First-principles data

Calculations on rubidium lithium zirconium fluoride (RbLiZrF₆) [P312] with PBEsol (remark: without LO-TO splitting) yield a highest phonon wavenumber at q = 0 (without LO–TO splitting) of 570 cm⁻¹.